Computed values

Calculations on Ag on Zn's site next to Na on Zn's site in wurtzite ZnO (space group P63mc) (in its lowest form at each charge) with HSE06 hybrid DFT (remark: the pair may not be bound; it may have changed its form; not checked against measurements) yield a Fermi level above EV at which the stable charge state changes between -1 and -2, with +2% biaxial strain in the (001) plane of 1.890 eV.